crystal & system & method & remark & result \\
\hline
non-crystalline SiO2 bearing 4.1 surface OH groups per nm² & reaction O-Si(NCO)3* + H2O → O-Si(NCO)2(OH)* + HNCO (co-reactant's ligand exchange; following O-H* + Si(NCO)4 → O-Si(NCO)3* + HNCO; the grafted Si is bonded to one O of the surface), simulation cell of area 1.45 nm² & r2SCAN+rVV10 & one patch of a glass that a learned potential made & length of the new Si-O bond in the product 1.62 Å; length of the new H-O bond in the product 0.97 Å \\
(0001) surface of α-Al2O3, hydroxylated with 5.1 terminal and 5.1 bridging OH per nm² & reaction O-H* + Si2Cl6 → O-Si(SiCl3)Cl2* + HCl (first ligand exchange; SiCl3 = trichlorosilyl), simulation cell of area 1.37 nm² & r2SCAN+rVV10 & - & length of the new Si-O bond in the product 1.58 Å \\